DFT results

formula & system & functional & remark & initial-state O 1s core-level binding energy shift relative to the O average in the defect-free film [eV] & initial-state oxygen 1s core-electron binding energy minus that of the same atom without the defect [eV] \\
\hline
amorphous gallium zinc oxide with an atomic Ga:Zn ratio of 1:5 & O atom (bonded to 1 Ga and 2 Zn; 3.31 Å from the defect) at an O vacancy holding one H (charge -1; as H on metal; the missing O was bonded to 4 Zn; nearest metals Zn at 1.6 Å, Zn at 1.7 Å, Zn at 1.7 Å, Zn at 2.2 Å and Zn at 3.5 Å) & r2SCAN meta-GGA & not checked against measurements; a learned potential made the glass; metals trap two of the electrons, and in HSE06 such forms are almost never as stable as charge +1; without the cell's charged background, about 0.2 eV higher per unit of positive charge; with the core hole its sign may differ & -0.04 & 0.14 \\
a-InGaZnO (In:Ga:Zn = 4:1:1) & O atom (bonded to 2 In and 1 Zn; 3.10 Å from the defect) at an O vacancy (charge 0; the missing O was bonded to 3 In and 1 Zn; nearest metals In at 1.9 Å, In at 2.2 Å, Zn at 2.5 Å, In at 2.6 Å and Ga at 3.2 Å) & r2SCAN meta-GGA & not checked against measurements; a learned potential made the glass; with the core hole its sign may differ & -0.60 & 0.17 \\
amorphous indium zinc oxide with an atomic In:Zn ratio of 5:1 & O atom (bonded to 4 In; 3.19 Å from the defect) at an O vacancy with one H 3.7 Å away (charge -1; as H on metal; the missing O was bonded to 3 In; the metals nearest to the vacant site are In at 1.9 Å, In at 2.0 Å, In at 2.4 Å, In at 2.7 Å and Zn at 4.0 Å) & r2SCAN meta-GGA & not checked against measurements; a learned potential made the glass; the structure isn't a minimum in HSE06; it may ionize in a larger cell; metals trap two of the electrons, and in HSE06 such forms are almost never as stable as charge +1; without the cell's charged background, about 0.2 eV higher per unit of positive charge; with the core hole its sign may differ & -0.01 & -0.10 \\
amorphous indium gallium oxide with an atomic In:Ga ratio of 1:2 & O atom (bonded to 2 In and 1 Ga; 2.51 Å from the defect) at interstitial H (charge +1; as a hydroxyl; nearest metals Ga at 2.3 Å, In at 2.6 Å, In at 2.6 Å, Ga at 2.7 Å and Ga at 2.7 Å) & r2SCAN meta-GGA & not checked against measurements; a learned potential made the glass; without the cell's charged background, about 0.2 eV higher per unit of positive charge; with the core hole its sign may differ & 0.08 & 0.02 \\
amorphous indium gallium oxide with an atomic In:Ga ratio of 2:1 & O atom (bonded to 2 In and 2 Ga; to 2 In and 1 Ga without the defect; 3.33 Å from the defect) at interstitial H (charge -1; as H on metal; nearest metals In at 1.7 Å, Ga at 2.6 Å, In at 2.8 Å, In at 3.0 Å and In at 3.4 Å) & r2SCAN meta-GGA & not checked against measurements; a learned potential made the glass; usually not the lowest form at this charge; includes a lasting rearrangement of the glass; without the cell's charged background, about 0.2 eV higher per unit of positive charge; with the core hole its sign may differ & -0.07 & 0.21 \\
a-InGaZnO (In:Ga:Zn = 1:2:1) & O atom (bonded to 2 In and 2 Ga; 2.96 Å from the defect) at interstitial H (charge -1; as a hydroxyl; nearest metals Ga at 2.4 Å, Ga at 2.5 Å, In at 3.1 Å, Ga at 3.3 Å and Ga at 3.3 Å) & r2SCAN meta-GGA & not checked against measurements; a learned potential made the glass; metals trap two of the electrons, and in HSE06 such forms are almost never as stable as charge +1; includes a lasting rearrangement of the glass; without the cell's charged background, about 0.2 eV higher per unit of positive charge; with the core hole its sign may differ & 0.61 & -0.19 \\
a-InGaZnO (In:Ga:Zn = 3:2:1) & O atom (bonded to 2 In and 2 Ga; 3.70 Å from the defect) at interstitial H (charge -1; as H on metal; nearest metals In at 1.8 Å, In at 1.9 Å, Zn at 3.0 Å, In at 3.2 Å and Ga at 3.2 Å) & r2SCAN meta-GGA & not checked against measurements; a learned potential made the glass; usually not the lowest form at this charge; includes a lasting rearrangement of the glass; without the cell's charged background, about 0.2 eV higher per unit of positive charge; with the core hole its sign may differ & 0.30 & -0.06 \\
a-InGaZnO (In:Ga:Zn = 1:4:1) & O atom (bonded to 1 In, 1 Ga and 1 Zn; 2.77 Å from the defect) at interstitial H (charge +1; as a hydroxyl; nearest metals Ga at 2.3 Å, Zn at 2.3 Å, Ga at 2.4 Å, Ga at 2.5 Å and In at 2.8 Å) & r2SCAN meta-GGA & not checked against measurements; a learned potential made the glass; without the cell's charged background, about 0.2 eV higher per unit of positive charge; with the core hole its sign may differ & -0.41 & 0.21 \\
amorphous indium gallium oxide with an atomic In:Ga ratio of 1:1 & O atom (bonded to 1 In and 2 Ga; to 2 In and 2 Ga without the defect; 3.15 Å from the defect) at interstitial H (charge +1; as a hydroxyl; nearest metals Ga at 2.3 Å, Ga at 2.5 Å, In at 2.7 Å, In at 2.8 Å and Ga at 3.3 Å) & r2SCAN meta-GGA & not checked against measurements; a learned potential made the glass; includes a lasting rearrangement of the glass; without the cell's charged background, about 0.2 eV higher per unit of positive charge; with the core hole its sign may differ & -0.35 & -0.25 \\
amorphous indium gallium oxide with an atomic In:Ga ratio of 1:5 & O atom (bonded to 1 In and 2 Ga; 2.91 Å from the defect) at an O vacancy (charge +2; the missing O was bonded to 1 In and 2 Ga; nearest metals Ga at 2.1 Å, Ga at 2.4 Å, In at 2.5 Å, Ga at 3.6 Å and Ga at 3.6 Å) & r2SCAN meta-GGA & not checked against measurements; a learned potential made the glass; includes a lasting rearrangement of the glass; without the cell's charged background, about 0.2 eV higher per unit of positive charge; with the core hole its sign may differ & 0.51 & 0.36 \\
amorphous gallium zinc oxide with an atomic Ga:Zn ratio of 1:1 & O atom (bonded to 2 Ga and 2 Zn; to 2 Ga and 1 Zn without the defect; 3.06 Å from the defect) at interstitial H (charge +1; as a hydroxyl; nearest metals Ga at 2.4 Å, Zn at 2.7 Å, Ga at 2.8 Å, Zn at 2.8 Å and Ga at 3.4 Å) & r2SCAN meta-GGA & not checked against measurements; a learned potential made the glass; without the cell's charged background, about 0.2 eV higher per unit of positive charge; with the core hole its sign may differ & 0.33 & 0.12 \\
amorphous indium zinc oxide with an atomic In:Zn ratio of 1:2 & O atom (bonded to 2 In and 1 Zn; 3.71 Å from the defect) at an O vacancy holding one H (charge -1; as H on metal; the missing O was bonded to 1 In and 3 Zn; nearest metals Zn at 1.9 Å, Zn at 2.1 Å, In at 2.3 Å, Zn at 2.4 Å and Zn at 2.8 Å) & r2SCAN meta-GGA & not checked against measurements; a learned potential made the glass; it may ionize in a larger cell; metals trap two of the electrons, and in HSE06 such forms are almost never as stable as charge +1; without the cell's charged background, about 0.2 eV higher per unit of positive charge; with the core hole its sign may differ & -0.90 & -0.27 \\
amorphous gallium zinc oxide with an atomic Ga:Zn ratio of 2:1 & O atom (bonded to 3 Ga; to 2 Ga and 1 Zn without the defect; 2.86 Å from the defect) at an O vacancy (charge 0; the missing O was bonded to 3 Ga; nearest metals Ga at 1.4 Å, Ga at 1.9 Å, Ga at 2.7 Å, Zn at 3.2 Å and Ga at 3.5 Å) & r2SCAN meta-GGA & not checked against measurements; a learned potential made the glass; with the core hole its sign may differ & -0.23 & -0.53 \\
a-InGaZnO (In:Ga:Zn = 5:1:3) & O atom (bonded to 2 Ga and 2 Zn; 2.64 Å from the defect) at interstitial H (charge -1; as H on metal; nearest metals Zn at 1.7 Å, Zn at 1.9 Å, In at 2.3 Å, Ga at 2.4 Å and Zn at 3.1 Å) & r2SCAN meta-GGA & not checked against measurements; a learned potential made the glass; usually not the lowest form at this charge; without the cell's charged background, about 0.2 eV higher per unit of positive charge; with the core hole its sign may differ & 0.36 & -0.04 \\
amorphous In-Ga-Zn oxide (In:Ga:Zn = 2:1:3) & O atom (bonded to 2 In, 1 Ga and 1 Zn; 3.05 Å from the defect) at interstitial H (charge -1; as a hydroxyl; nearest metals Zn at 2.4 Å, Zn at 2.5 Å, Ga at 2.5 Å, In at 2.8 Å and Ga at 3.0 Å) & r2SCAN meta-GGA & not checked against measurements; a learned potential made the glass; metals trap two of the electrons, and in HSE06 such forms are almost never as stable as charge +1; includes a lasting rearrangement of the glass; without the cell's charged background, about 0.2 eV higher per unit of positive charge; with the core hole its sign may differ & 0.34 & -0.14 \\
amorphous gallium zinc oxide with an atomic Ga:Zn ratio of 1:2 & O atom (bonded to 4 Zn; 3.56 Å from the defect) at interstitial H (charge -1; as a hydroxyl; nearest metals Zn at 2.4 Å, Zn at 2.5 Å, Ga at 2.6 Å, Zn at 2.7 Å and Ga at 3.2 Å) & r2SCAN meta-GGA & not checked against measurements; a learned potential made the glass; the structure isn't a minimum in HSE06; metals trap two of the electrons, and in HSE06 such forms are almost never as stable as charge +1; includes a lasting rearrangement of the glass; without the cell's charged background, about 0.2 eV higher per unit of positive charge; with the core hole its sign may differ & -0.08 & 0.51 \\
amorphous indium zinc oxide with an atomic In:Zn ratio of 2:1 & O atom (bonded to 2 In and 2 Zn; 2.95 Å from the defect) at an O vacancy holding two H (charge +2; as one H on metal and a hydroxyl; the missing O was bonded to 4 In; nearest metals In at 1.9 Å, In at 2.4 Å, In at 2.5 Å, In at 2.9 Å and Zn at 3.5 Å) & r2SCAN meta-GGA & not checked against measurements; a learned potential made the glass; without the cell's charged background, about 0.2 eV higher per unit of positive charge; with the core hole its sign may differ & 0.27 & 0.12 \\
amorphous InGaZnO4 of low density (5.24 g/cm³) & O atom (bonded to 2 Ga and 1 Zn; 3.43 Å from the defect) at an O vacancy (charge +2; the missing O was bonded to 1 In and 2 Ga; nearest metals Ga at 2.0 Å, In at 2.6 Å, Zn at 2.8 Å, Ga at 2.8 Å and Ga at 3.2 Å) & r2SCAN meta-GGA & not checked against measurements; a learned potential made the glass; includes a lasting rearrangement of the glass; without the cell's charged background, about 0.2 eV higher per unit of positive charge; with the core hole its sign may differ & -0.47 & 0.08 \\
a-InGaZnO (In:Ga:Zn = 10:1:1) & O atom (bonded to 4 In; 3.35 Å from the defect) at an O vacancy holding one H (charge +1; as H on metal; the missing O was bonded to 3 In and 1 Ga; nearest metals Ga at 1.9 Å, In at 2.3 Å, In at 2.5 Å, In at 2.8 Å and In at 3.5 Å) & r2SCAN meta-GGA & not checked against measurements; a learned potential made the glass; without the cell's charged background, about 0.2 eV higher per unit of positive charge; with the core hole its sign may differ & 0.37 & 0.05 \\
amorphous form of Ga2O3 & O atom (bonded to 3 Ga; 2.84 Å from the defect) at an O vacancy (charge 0; the missing O was bonded to 3 Ga; nearest metals Ga at 1.4 Å, Ga at 1.7 Å, Ga at 2.3 Å, Ga at 3.0 Å and Ga at 3.6 Å) & r2SCAN meta-GGA & not checked against measurements; a learned potential made the glass; with the core hole its sign may differ & -0.19 & -0.26 \\
amorphous In-Ga-Zn oxide (In:Ga:Zn = 1:1:2) & O atom (bonded to 3 In and 1 Zn; 3.97 Å from the defect) at interstitial H (charge -1; as H on metal; nearest metals Ga at 1.7 Å, In at 1.9 Å, Zn at 2.8 Å, Zn at 2.9 Å and Zn at 3.2 Å) & r2SCAN meta-GGA & not checked against measurements; a learned potential made the glass; usually not the lowest form at this charge; without the cell's charged background, about 0.2 eV higher per unit of positive charge; with the core hole its sign may differ & -0.17 & -0.22 \\
amorphous indium zinc oxide with an atomic In:Zn ratio of 1:5 & O atom (bonded to 1 In and 2 Zn; 2.75 Å from the defect) at an O vacancy holding one H (charge +1; as H on metal; the missing O was bonded to 2 In and 2 Zn; nearest metals Zn at 2.0 Å, In at 2.2 Å, Zn at 2.3 Å, In at 2.4 Å and In at 2.8 Å) & r2SCAN meta-GGA & not checked against measurements; a learned potential made the glass; without the cell's charged background, about 0.2 eV higher per unit of positive charge; with the core hole its sign may differ & -0.36 & 0.07 \\
a-InGaZnO (In:Ga:Zn = 3:1:1) & O atom (bonded to 3 In and 1 Zn; 2.34 Å from the defect) at an O vacancy holding one H (charge +1; as H on metal; the missing O was bonded to 2 In, 1 Ga and 1 Zn; nearest metals Ga at 1.8 Å, Zn at 2.3 Å, In at 2.6 Å, In at 2.9 Å and In at 3.1 Å) & r2SCAN meta-GGA & not checked against measurements; a learned potential made the glass; without the cell's charged background, about 0.2 eV higher per unit of positive charge; with the core hole its sign may differ & 0.11 & 0.22 \\